DFT results

Formula & System & Functional & Remark & Result \\
\hline
bulk GaSb (F-43m) in which Zn substitutes for 6.25% of the Ga (N_Zn = 1.1×10²¹ cm⁻³) & neutral dopant repeated periodically, cell clamped at the dopant-free r2SCAN+rVV10 lattice, SO coupling ignored & TASK on r²SCAN geometries & not checked against measurements & E_c(L) − E_CBM in the undoped host 0.225 eV; doping-induced change in the conduction valley offset E_L − E_c -0.032 eV; E_c(0.81 ΓX) − E_CBM in the undoped host 0.683 eV; doped-minus-undoped energy of the conduction valley at fraction 0.81 along Γ–X, each referenced to its own band edge -0.052 eV \\
F-43m phase of GaAs with Pb-for-Ga substitution at 6.25% of the Ga positions (doping level 1.4×10²¹ cm⁻³) & without spin-orbit coupling, periodic arrangement of neutral dopant atoms, undoped bulk r2SCAN cell dimensions & r²SCAN & not checked against measurements; its carriers are neither clearly free nor bound & E_c(L) − E_CBM in the undoped host 0.411 eV \\
bulk GaSb (F-43m) in which Te substitutes for 6.25% of the Sb (N_Te = 1.1×10²¹ cm⁻³) & neutral dopant repeated periodically, cell clamped at the dopant-free r2SCAN+rVV10 lattice, SO coupling ignored & LAK on r²SCAN geometries & not checked against measurements & E_c(L) − E_CBM in the undoped host 0.132 eV; doping-induced change in the conduction valley offset E_L − E_c 0.048 eV; E_c(0.81 ΓX) − E_CBM in the undoped host 0.467 eV; doped-minus-undoped energy of the conduction valley at fraction 0.81 along Γ–X, each referenced to its own band edge 0.061 eV \\